compound, space group, system, functional, remark, "change in the relaxed work of separation per Ca atom (its segregation energy from the crystal to the new surface, negative if it embrittles) [eV]", relative change in the relaxed work of separation (from the pure crystal's) [%]
cubic Cu, "Fm-3m, cubic", "cleavage along a (111) plane doped with Ca at Cu sites, 4.52 Ca per nm² or 1 per 4 primitive cells of the plane, neutral cell, cut between atomic planes 2.06 Å apart", RPBE on rescaled r²SCAN geometries, the same calculation in r2SCAN missed its lab check, -2.16, -66.6
cubic Al, "Fm-3m, cubic", "cleavage along a (111) plane doped with Ca at Al sites, 3.63 Ca per nm² or 1 per 4 primitive cells of the plane, neutral cell, cut between atomic planes 2.30 Å apart", PBEsol on rescaled r²SCAN geometries, the same calculation in r2SCAN missed its lab check, -0.92, -27.0